PBEsol run on ScCuGa₂ [P4/mmm], Zr substitutional on Sc, 1 in 8 finished: average DOS within approximately ±0.4 eV of the Fermi level = 0.472 states/eV per atom
r2SCAN+rVV10 run on Sr5Cu3 [Fmmm] finished: average DOS within approximately ±0.4 eV of the Fermi level = 0.661 states/eV per atom
r2SCAN run on NbW₄CN₄ [P3m1] finished: average DOS within approximately ±0.4 eV of the Fermi level = 0.377 states/eV per atom
PBEsol run on Ir₇Cu [Fm-3m] finished: average DOS within approximately ±0.4 eV of the Fermi level = 1.185 states/eV per atom
PBEsol run on IrGe4 [P3121], Au substituting for Ge (site 1 of 3), 1 in 24 finished: average DOS within approximately ±0.4 eV of the Fermi level = 0.288 states/eV per atom
r2SCAN run on Ba₆RhSb₂ [P31m], neutral C interstitial, 27-atom cell finished: average DOS within approximately ±0.4 eV of the Fermi level = 0.662 states/eV per atom
SCAN run on AlB2-type MgB₂ finished: average DOS within approximately ±0.4 eV of the Fermi level = 0.210 states/eV per atom
r2SCAN+D3(BJ)-ATM run on Ag₇Cu₃ [R-3m], neutral vacancy on the Cu sublattice (12-fold site), 40-atom cell finished: average DOS within approximately ±0.4 eV of the Fermi level = 0.270 states/eV per atom
HSE06 run on Ba₃ScTa₂O₉ [P-3m1] finished: average DOS within approximately ±0.4 eV of the Fermi level = 0.180 states/eV per atom
r2SCAN+rVV10 run on CaIr₂In₇ [I4/mmm], neutral vacancy on the In sublattice (12-fold site), 30-atom cell finished: average DOS within approximately ±0.4 eV of the Fermi level = 0.503 states/eV per atom
HSE12s run on Nb2MoNi [P4/mmm] finished: average DOS within approximately ±0.4 eV of the Fermi level = 0.666 states/eV per atom
r2SCAN run on CrFeIr₂ [Pmm2], Mn substitutional on Cr, 1 in 8 (remark: doubtful) finished: average DOS within approximately ±0.4 eV of the Fermi level = 0.744 states/eV per atom, spin polarisation of the electronic states near the Fermi level = -13.93 %, net μ_spin per cell = 13.71 μB, largest single-site spin moment (m_max) = 3.506 μB